Calculated properties

the reaction N2H4* → NH2NH* + H* on Mo(110) precovered with 12.5 CO per nm², 1.12 nm² cell
functional: rev-vdW-DF2
remark: this method missed its lab check on clean surfaces' barriers
activation energy from the adsorbed reactant: 1.27 eV
reverse activation barrier from the separately adsorbed products: 1.93 eV
change in transition-state energy from the clean surface, with both energies relative to the gas: 0.77 eV

conversion of adsorbed N2H4 to adsorbed NH2NH plus adsorbed hydrogen on Ru(0001) covered beforehand by 2.9 TMM per nm², 1.02 nm² cell, tmm: trimethylenemethane
functional: optB88-vdW//rev-vdW-DF2
remark: the same calculation in rev-vdW-DF2 missed its lab check on clean surfaces' barriers
activation energy from the adsorbed reactant: 0.76 eV
reverse activation barrier from the separately adsorbed products: 1.33 eV
change in transition-state energy from the clean surface, with both energies relative to the gas: 0.95 eV

reaction Ir(hfac)(CO)2* → Ir(hfac)(CO)* + CO* on Ir(211) precovered with 7.7 CO per nm², 1.82 nm² cell, hfac: hexafluoroacetylacetonate
functional: optB88-vdW//rev-vdW-DF2
remark: the same calculation in rev-vdW-DF2 missed its lab check on clean surfaces' barriers; it may split as it lands
activation energy from the adsorbed reactant: 0.21 eV

the reaction HCHO* → CH2* + O* on Al-terminated NiAl(100)
functional: rev-vdW-DF2
remark: this method missed its lab check
activation energy from the adsorbed reactant: 0.71 eV
transition-state energy referenced to the vapour-phase reactant: -2.01 eV

the reaction BH3* → BH2* + H* on Rh(111) precovered with 11.9 F per nm², 1.01 nm² cell
functional: rev-vdW-DF2
remark: this method missed its lab check on clean surfaces' barriers
activation energy from the adsorbed reactant: 0.36 eV
reverse activation barrier from the separately adsorbed products: 0.17 eV
change in transition-state energy from the clean surface, with both energies relative to the gas: 1.85 eV